Zn2SiO4-III [Pnma], +0.5% biaxial strain in the (010) plane by DFT (r2SCAN) (remark: without LO-TO splitting) => highest optical phonon frequency at Γ 1025 cm-1
Pb2ClF5 [I4mm, tetragonal] by DFT (r2SCAN) (remark: without LO-TO splitting) => highest optical phonon frequency at Γ 488 cm-1